First-principles data

- Sc6As3PS2 (C2/m), neutral Sc interstitial, 36-atom cell: SG4 density of states within about 0.4 eV of the Fermi level 0.424 states/eV per atom
- trigonal TiPdTe₄ (P-3m1), neutral point defect Ti_Pd, 24-atom host supercell: TASK density of states within about 0.4 eV of the Fermi level 0.523 states/eV per atom
- cubic Ba₂ScSnO₆ (Fm-3m), neutral point defect V_Ba, 30-atom host supercell: r²SCAN+SOC density of states within about 0.4 eV of the Fermi level 0.852 states/eV per atom
- TaMoTe₄, point defect Bi_Te (site 2 of 4) in a sheet, 1 of 24 replaced: DFT-HSE06 density of states within about 0.4 eV of the Fermi level 0.264 states/eV per atom
- orthorhombic NiSi (Pmmn), point defect Co_Ni, 1 of 16 replaced: DFT-HSE06 density of states within about 0.4 eV of the Fermi level 0.181 states/eV per atom
- triclinic IrRh₂Al₈ (P1), neutral point defect Rh_Al (site 8 of 8), 33-atom host supercell: SCAN density of states within about 0.4 eV of the Fermi level 0.344 states/eV per atom
- triclinic Sc₁₅Mo₃N₁₆F₂ (P1), long dopant–dopant distance: r²SCAN+SOC density of states within about 0.4 eV of the Fermi level 0.304 states/eV per atom
- rhombohedral Ta₁₂V (R-3m), neutral point defect v_V, 52-atom host supercell: DFT-HSE06 density of states within about 0.4 eV of the Fermi level 0.654 states/eV per atom
- InAlAs2 (Amm2): MS-PBEl density of states within about 0.4 eV of the Fermi level 0.334 states/eV per atom
- rhombohedral Mg₄Pd₃ (R-3), point defect Li_Pd, 1 of 12 replaced: DFT-PBEsol (remark: doubtful) density of states within about 0.4 eV of the Fermi level 0.381 states/eV per atom
- tetragonal YZn₂Al₂ (I4/mmm): DFT (LDA) density of states within about 0.4 eV of the Fermi level 0.284 states/eV per atom
- NiAs-type IrSn, point defect Co_Sn, 5.56% Co doping: DFT-PBEsol density of states within about 0.4 eV of the Fermi level 0.531 states/eV per atom, spin polarisation near the Fermi level -12.62 %, net spin moment of the cell 2.757 μB, largest spin moment on one atom 1.985 μB
- tetragonal Ba₈Bi₅Te (I-4), point defect P_Bi (site 2 of 2), 1 of 10 replaced: r²SCAN+rVV10 density of states within about 0.4 eV of the Fermi level 0.684 states/eV per atom
- orthorhombic AgCu₇ (Fmmm): vdW-DF2 density of states within about 0.4 eV of the Fermi level 0.311 states/eV per atom
- trigonal TiMo₃Se₂Te₆ (P3m1): rev-vdW-DF2 density of states within about 0.4 eV of the Fermi level 0.338 states/eV per atom
- trigonal MgYAl (P31m): DFT-PBEsol density of states within about 0.4 eV of the Fermi level 0.402 states/eV per atom